Calculated properties

YCl2F (Immm) | r2SCAN+rVV10 | electron mass (along a) 0.49 m_e | electron mass (along c) 0.82 m_e | electron mass (along b) 3.1 m_e
C4H4N4O2 (Pccn) | r2SCAN+rVV10 | electron mass (along a) 2.7 m_e | electron mass (along b) 4.0 m_e
K2Po4RaSn (I-42m) | r2SCAN+rVV10 | electron mass (in the ab plane) 0.36 m_e | electron mass (along c) 0.31 m_e
ordered Mg0.5Zn0.5WN2 (P-3m1) | r2SCAN meta-GGA | electron mass (in the ab plane) 0.63 m_e | electron mass (along c) 0.52 m_e
Nb2O9Sr4 (P6_3/m) | r2SCAN meta-GGA | electron mass (in the ab plane) 2.9 m_e | electron mass (along c) 4.8 m_e
FP5Sr8 (I-4) | r2SCAN+rVV10 | electron mass (in the ab plane) 0.65 m_e | electron mass (along c) 0.23 m_e
AlO2Tl (R32) | r2SCAN meta-GGA | electron mass (in the ab plane) 0.43 m_e | electron mass (along c) 4.6 m_e
RbZnO (Immm) | r2SCAN+rVV10 | electron mass (along b) 0.44 m_e | electron mass (along a) 9.3 m_e